Simulation summary

Within rev-vdW-DF2, WMoSe2Te2 (P3m1, no. 156) is found to have a calculated largest E_g near the Fermi energy of 0.691 eV and a calculated E_LUMO − E_HOMO of 0.691 eV.
A neutral Si-on-Ge antisite (next to 1 Ge and 3 Si) in Ge3Si5 (Cmm2) (32-atom cell) was studied in PBE0@PBE, where its calculated largest E_g near the Fermi energy equals 1.533 eV and its calculated E_LUMO − E_HOMO equals 1.533 eV.
A Zn dopant on a Cd site in orthorhombic Cd2SnO4 (substitution level 1/8) was studied in PBE+D3, where its calculated largest E_g near the Fermi energy equals 0.577 eV and its calculated E_LUMO − E_HOMO equals 0.577 eV.
Cl substituting for Se in Cd4S2TeSe (Pmm2) (1 in 4) was studied in r²SCAN, where its calculated largest E_g near the Fermi energy equals 0.722 eV and its calculated E_LUMO − E_HOMO equals 0.000 eV.
Within PBEsol, Mg substituting for In in In2Ge2O7 (Fd-3m) (1 in 8) is found to have a calculated largest E_g near the Fermi energy of 1.190 eV and a calculated E_LUMO − E_HOMO of 0.000 eV. As measured, undoped In2Ge2O7 (C2/m) has a band gap of 4.43 eV.
A neutral Mg-on-Cd antisite defect (site 3 of 4) in ordered Mg0.2Cd0.8Se (Cm, no. 8) (simulation box of 30 atoms) was studied in HSE06@PBE, where its calculated largest E_g near the Fermi energy equals 1.634 eV and its calculated E_LUMO − E_HOMO equals 1.634 eV.
rhombohedral FeF3 was studied in HSE03 (remark: not the ground state), where its calculated largest E_g near the Fermi energy equals 3.559 eV.
Within HSE06, a C dopant on a N site (site 2 of 6) in ordered Sc0.5Al0.5N (P3m1, no. 156) (substitution level 1/18) is found to have a calculated largest E_g near the Fermi energy of 2.203 eV, a calculated E_LUMO − E_HOMO of 0.000 eV, a total magnetization of the cell of 1 Bohr magnetons and a max. atomic spin moment m_s of 0.399 Bohr magnetons.
A Ga dopant on a Sn site (site 1 of 3) in SnC (P63mc, no. 186) (doped with 16.7% gallium) was studied in PBEsol, where its calculated largest E_g near the Fermi energy equals 1.097 eV and its calculated E_LUMO − E_HOMO equals 0.000 eV.
Cs2RbI3 (I4/mmm, no. 139) was studied in HSE06+D3(BJ), where its calculated largest E_g near the Fermi energy equals 4.964 eV and its calculated E_LUMO − E_HOMO equals 4.964 eV.
A Se dopant on a P site (site 2 of 3) in Ga2BP3 (Cc, no. 9) (substitution level 1/18) was studied in LDA, where its calculated largest E_g near the Fermi energy equals 0.887 eV and its calculated E_LUMO − E_HOMO equals 0.000 eV.
Within r²SCAN+D3(BJ), P substituting for Te in wurtzite MgTe (P63mc) (under -0.75% of biaxial strain in the (0001) plane, 12.5% P) (remark: doubtful: the moment doesn't fit the electron count, so bands are partly filled on this k-mesh) is found to have a calculated largest E_g near the Fermi energy of 2.832 eV and a calculated E_LUMO − E_HOMO of 0.000 eV. Measurements on undoped MgTe (β, wurtzite, P63mc) find a band gap of 3.49 eV (direct).
A Sb dopant on a Se site in WSeTe (P63mc, no. 186) (substitution level 1/8) was studied in r²SCAN+rVV10, where its calculated largest E_g near the Fermi energy equals 0.696 eV and its calculated E_LUMO − E_HOMO equals 0.000 eV.
Pb2MgSeTe2 (P3m1, no. 156) was studied in HSE06, where its calculated largest E_g near the Fermi energy equals 0.782 eV and its calculated E_LUMO − E_HOMO equals 0.782 eV.
NaLiTa2O6 (R3, no. 146) was studied in HSE06@PBE, where its calculated largest E_g near the Fermi energy equals 5.179 eV and its calculated E_LUMO − E_HOMO equals 5.179 eV.
Al substituting for Si in SiGe3O8 (C2) (1 in 4) was studied in PBEsol+D3(BJ), where its calculated largest E_g near the Fermi energy equals 3.603 eV and its calculated E_LUMO − E_HOMO equals 0.058 eV.